Simulation summary

formula	system	theory	remark	⁷¹Ga quadrupole coupling constant (C_Q) [MHz]
low-density amorphous InGaZnO$_4$ (5.53 g/cm³)	Ga atom (bonded to 4 O at 1.80 to 1.85 Å), pristine structure from quench run 7	LAK on r²SCAN geometries	such values missed their lab check; a learned potential made the glass	15.0